According to r2SCAN+rVV10, As₄Te₄ (P2₁/c) has a formation enthalpy of 0.05 eV atom⁻¹. At the r2SCAN+rVV10 level, Ca₂Bi₂P₃O₁₂Cl (P1) shows a calculated E_g of 3.59 eV.